Calculated properties

Within r2SCAN, BaCa2P2 (barium calcium phosphide) (P-3m1, trigonal) (+3% uniaxial strain along [11-20], other dimensions held) is found to have an εs of 14.9.
Within r2SCAN, YAuO2 (P63/mmc) is found to have an εs of 11.1.
Within PBEsol, In2Al5P7 (indium aluminum phosphide) (R3m, rhombohedral) is found to have an εs of 11.3.
Sc2WN4 (scandium tungsten nitride) (Fddd, orthorhombic) was studied in PBEsol (remark: doubtful), where its εs equals 33.6.
Within r2SCAN, Cs2ScCl5 (cesium scandium chloride) (P4/mmm, tetragonal) is found to have an εs of 6.4.
SiGe (P21) was studied in PBEsol (remark: doubtful), where its εs equals 29.3.
Within r2SCAN, Rb2Cu2SSe (Amm2) is found to have an εs of 7.1.
ZnCd3S3Se (P3m1) (at 1 GPa) was studied in SG4 (remark: doubtful), where its εs equals 9.8.